Simulation summary

When monoclinic Y6SiC2I6 (C2/m, #12) is calculated with HSE06+D3(BJ) (remark: doubtful: it includes the strain energy of another functional's geometry), the energy of mixing from Y2CI2 and Y2SiI2 in the R-3m structure is 26.57 meV/atom.